{"formula": "Cu₃AsSe₄", "sg": "#215", "observed": "Cu3AsSe4 (I-42m): thermal conductivity = 1.9 W/(m K) (300 K)", "xc": "PBEsol", "remark": "doubtful; metallic, and in good metals electrons carry most of the heat; the lattice part leaves out scattering by electrons, so may be too high", "electronic thermal conductivity at 300 K from the Wiedemann–Franz law (r2SCAN) [W/(m·K)]": 16.00, "average lattice thermal conductivity at 300 K [W/(m·K)]": 4.196, "κl,avg (300 K, no isotope scattering) [W/(m·K)]": 4.239}